{"formula": "Ag2CuIn4", "sg": "C2/m", "case": "(001) face, 10.8-Å-thick slab", "xc": "r2SCAN", "computed energy band gap [eV]": 0.00}
{"formula": "rock-salt ThC", "sg": "Fm-3m", "case": "O substituting for C, 1 in 16", "xc": "HISS", "density of states N(E) averaged over approximately EF ± 0.4 eV [states/eV per atom]": 0.183}
{"formula": "Y2HfN3", "sg": "I4/mmm", "case": "(110) face, 9.5-Å-thick slab", "xc": "MS1", "remark": "doubtful", "work function [eV]": 1.56}
{"formula": "MgVO3", "sg": "Cmcm", "case": "tantalum substituting for vanadium (Ta_V), site fraction 1/6", "xc": "PBEsol", "total spin magnetic moment of the cell [μB]": 4, "highest spin magnetic moment among all atomic sites [μB]": 0.748}
{"formula": "Pt2Sn3", "sg": "R-3c", "xc": "r2SCAN", "remark": "doubtful", "density of states N(E) averaged over approximately EF ± 0.2 eV [states/eV per atom]": 0.321}
{"formula": "MnCr3Co4Ge4", "sg": "C2/m", "xc": "r2SCAN", "ρ [g/cm³]": 8.068, "average nearest-neighbor distance [angstrom]": 2.444, "length of lattice vector a [angstrom]": 12.77, "cell length b [angstrom]": 4.051, "c-axis length [angstrom]": 7.025, "conventional-cell β [deg]": 123.4}
{"formula": "Al4N3P", "sg": "P3m1", "case": "Ge substituting for P, 1 in 4", "xc": "r2SCAN", "substitution energy E_sub [eV]": 1.81}
{"formula": "TlCrF6", "sg": "R-3", "case": "neutral vacancy on the fluorine sublattice (V_F), 32 atoms/cell", "xc": "PBEsol+DMFT", "maximum long-time d-shell magnetic moment in the paramagnetic phase [μB]": 2.952, "largest unscreened (instantaneous) d-shell local moment [μB]": 3.044}
{"formula": "Sn5PbSiO8", "sg": "P-4m2", "case": "middle one of the dopant pairs", "xc": "LC-ωPBE", "remark": "doubtful: it includes the strain energy of another functional's geometry", "binding energy Eb of the defect pair (negative for attraction) [eV]": 0.049}
{"formula": "Y2TaPt4Ge3", "sg": "C222", "case": "In substituting for Ge (5-fold site), 1 in 9", "xc": "PBEsol", "density of states N(E) averaged over approximately EF ± 0.4 eV [states/eV per atom]": 0.587}
{"formula": "YScIn2N4", "sg": "P4mm", "xc": "PBEsol", "computed Eg (direct) [eV]": 0.575}
{"formula": "Y2Pd2In", "sg": "P4/mbm", "case": "cadmium substituting for palladium (Cd_Pd), site fraction 1/12", "xc": "r2SCAN", "substitution energy E_sub [eV]": 1.34}
{"formula": "ordered Ga0.875Al0.125P0.5As0.5", "sg": "P3m1", "case": "silicon substituting for arsenic (Si_As) (site 4 of 4), site fraction 1/12", "xc": "PBEsol+D3", "substitution energy E_sub [eV]": 1.37}
{"formula": "YCu3Al2", "sg": "Cmmm", "case": "neutral yttrium on the copper site (Y_Cu) (12-fold site), supercell size: 36 atoms, reference: pure elements", "xc": "HSE06", "remark": "doubtful: it includes the strain energy of another functional's geometry", "E_form [eV]": 2.68}
{"formula": "Pb7SnS6Se2", "sg": "P-1", "case": "neutral vacancy on the lead sublattice (V_Pb) (next to 3 S and 3 Se), supercell size: 32 atoms, reference: pure elements", "xc": "WC", "remark": "doubtful: it includes the strain energy of another functional's geometry", "E_form [eV]": 2.40}
{"formula": "Au8Al3", "sg": "R-3c", "case": "silicon substituting for aluminum (Si_Al) (site 3 of 3), site fraction 1/12", "xc": "optPBE-vdW", "density of states N(E) averaged over approximately EF ± 0.4 eV [states/eV per atom]": 0.212}